Computed values

crystal; space group; system; method; remark; result
Mg₄PdAu₂; R3̄m; -; DFT-r2SCAN; -; computed bandgap 0.00 eV
Hf₂ZrSnS₈; C2/m; 2D sheet, 2-layer slab; HSE12; -; EA 5.33 eV
Hf₂CuIn; I4/mmm; -; r²SCAN+rVV10; -; density of states within about 0.2 eV of the Fermi energy 0.626 states/eV per atom
ordered WSe₁.₅Te₀.₅; Pmm2; bismuth replacing tellurium, 1-in-4 replacement; DFT-HSE06; doubtful: a hybrid seldom loses a moment, so this one has probably kept a false state from its start; "computed widest gap in the density of states around E_F 0.850 eV; computed HOMO-LUMO energy gap ΔE_HL 0.000 eV; total magnetization of the cell 0.000 μ_B; maximum spin magnetic moment on a single atom 0.000 μ_B"
Y2In3Al3N8; P-4; neutral O interstitial, 32-atom cell, from the pure elements; AM05; doubtful: it includes the strain energy of another functional's geometry; E_f -0.28 eV
Chevrel-phase Mo₃Te₄; -; -; r²SCAN+rVV10; doubtful; computed HOMO-LUMO energy gap ΔE_HL 0.024 eV
Ti2TaNbC3; R3m; (11-20) surface, 4.6 Å film; BLYP; -; vacuum work function 2.98 eV
Hf₆VC₇; C2/m; neutral hafnium-site vacancy (site 3 of 3), 42-atom simulation cell; DFT-PBEsol; doubtful: the average over energy may be far from the value at the Fermi level itself, and can even change the other way; density of states within about 0.4 eV of the Fermi energy 0.242 states/eV per atom
trirutile Ta₂VO₆; -; platinum replacing tantalum, 1-in-8 replacement; r²SCAN-L; "not the ground state; doubtful: it includes the strain energy of another functional's geometry"; energy of substitution 6.62 eV
Ba₂Bi₂Se₅; P3̄m1; neutral antisite bismuth on the selenium sublattice (next to 6 Ba), 36-atom simulation cell; r²SCAN+D3(BJ); doubtful: differences from other cells or methods may come from unequal k-meshes, smearings or other settings; maximum spin magnetic moment on a single atom 0.481 μ_B
Mn4SnO8; C2/m; neutral O vacancy (site 2 of 3), 26-atom cell, from the pure elements; DFT-r2SCAN; "not the ground state; doubtful: the cell, or its vacuum, may be too small for this result"; E_f 3.69 eV
η-Ti3N2; R-3m; (11-20) surface, 6.0 Å film; DFT-HSE06; -; density of states within about 0.2 eV of the Fermi energy 0.537 states/eV per atom
Zr₃Sn(001); Cmcm; 7.7 Å thick; DFT-PBEsol; -; surface energy γ 1.63 J m-2
VPd₅; Cmmm; -; DFT-HSE06; -; "density of states within about 0.2 eV of the Fermi energy 0.508 states/eV per atom; spin polarization near the Fermi level 25.24 %; maximum spin magnetic moment on a single atom 1.954 μ_B"
Cu₄Pd₃In₃Sn₂; Cm; -; DFT-PBEsol; -; density of states within about 0.4 eV of the Fermi energy 0.390 states/eV per atom
Cd₂ZnSeTe₂; P3m1; iodine replacing tellurium (site 3 of 4), 1-in-16 replacement; DFT-HSE06; doubtful: it includes the strain energy of another functional's geometry; energy of substitution 1.04 eV
Cs2CuAuCl2Br4; I4/mmm; -; HSEsol; -; "computed E_g^dir 1.402 eV; orientationally averaged effective hole mass (harmonic average) 0.448 m0"
magnesium cyanamide; Pnma; phosphorus replacing nitrogen (site 2 of 2), 1-in-16 replacement; DFT-r2SCAN; -; energy of substitution 3.55 eV
IrNi₄; -; slab model of the (100) surface, around 8 Å thick, {310} surface in the parent cubic setting; DFT-HSE06; -; net magnetic moment μ 0.95 μB/atom
CrAl12; Im-3; (001) surface, 11.2 Å film; rVV10; -; vacuum work function 4.11 eV
GaAl3B2P6; C2; neutral Cu interstitial, 36-atom cell; DFT-r2SCAN; -; largest atomic shift in the host crystal 0.079 Å
LaAlSi₂; P3̄m1; -; DFT-r2SCAN; -; formation energy -0.56 eV per atom
Na₂CdSTe; P3m1; nitrogen replacing sulfur, x_N = 16.7%; DFT-PBEsol; -; "computed widest gap in the density of states around E_F 0.909 eV; computed HOMO-LUMO energy gap ΔE_HL 0.000 eV"
AuAg4In; Cmmm; (100) surface, 6.1 Å film; BEEF-vdW; doubtful; density of states within about 0.2 eV of the Fermi energy 0.305 states/eV per atom